DFT results

According to vdW-DF-cx, ordered Zr₀.₅Ti₀.₅N(11-20) surface in No. 166 (9.3 Å film) (remark: doubtful) has a near-Fermi-level density of states (DOS, window half-width ≈ 0.2 eV) of 0.385 states/eV per atom.
According to PBE+rVV10L, YB₆(111) surface in No. 221 (11.7 Å film) has a near-Fermi-level density of states (DOS, window half-width ≈ 0.2 eV) of 0.118 states/eV per atom.
At the DFT (PBE) level, face-centered cubic Pd(110) surface (8.4 Å film) shows a near-Fermi-level density of states (DOS, window half-width ≈ 0.2 eV) of 2.437 states/eV per atom.
According to DFT (PBE), a (100) film of NiSb2 (about 10 Å thick, with P for the outermost Sb) has a near-Fermi-level density of states (DOS, window half-width ≈ 0.2 eV) of 0.373 states/eV per atom.
At the DFT (PBEsol) level, PdNiGe₂(010) surface in No. 31 (11.2 Å film) shows a near-Fermi-level density of states (DOS, window half-width ≈ 0.2 eV) of 0.436 states/eV per atom.
According to DFT (PBEsol), the (100) surface of Cu4Al3 in C2/m (4.2 Å film) has a near-Fermi-level density of states (DOS, window half-width ≈ 0.2 eV) of 0.403 states/eV per atom.
At the DFT (PBE) level, ordered W₀.₅Mo₀.₅N(11-20) surface in No. 156 (8.8 Å film) shows a near-Fermi-level density of states (DOS, window half-width ≈ 0.2 eV) of 0.571 states/eV per atom.
According to r2SCAN meta-GGA, IrPtGe₂ in No. 31 has a near-Fermi-level density of states (DOS, window half-width ≈ 0.2 eV) of 0.138 states/eV per atom.